Formula; Symmetry; Method; Remark; Mixing enthalpy with respect to Fmm2 Ag2HgSnSe2Te2 and Fmm2 Cu2HgSnSe2Te2 [meV per atom]
CuAgHgSnSe2Te2; C2; LDA; doubtful: it includes the strain energy of another functional's geometry; -3.656